Computed values

| Formula | Symmetry | Case | Functional | Remark | Result | experiment |
|---|---|---|---|---|---|---|
| trigonal ordered AlSe0.75S0.25 | P3m1, no. 156 | - | r2SCAN+D3(BJ) | doubtful | unit-cell parameter c 16.26 Å | - |
| delafossite LaCuO2 | R-3m, no. 166 | under biaxial strain of +1.6% in the (10-10) plane | hybrid DFT (HSE06) | - | unit-cell parameter c 17.31 Å; calculated density 5.287 g/cc; mean nearest-neighbour (NN) spacing 1.977 Å; smallest first-neighbour distance of lanthanum 2.437 Å; longest La–X distance (X = first-shell neighbor) 2.468 Å; (10-10) out-of-plane strain -1.359 % | unstrained LaCuO2 (delafossite, R-3m): a = 3.833, c = 17.092 Å |